DFT results

monoclinic Y2IrCu [P21/m]
functional: r²SCAN
mean net atomic charge of Y from Bader analysis: 1.62 e
mean net atomic charge of Ir from Bader analysis: -2.24 e
mean net atomic charge of Cu from Bader analysis: -0.99 e

cubic MgHf3N4 [Pm-3m]
functional: r²SCAN
CIE L*: 75
color coordinate a*: -13
b*: 38
chroma C*: 41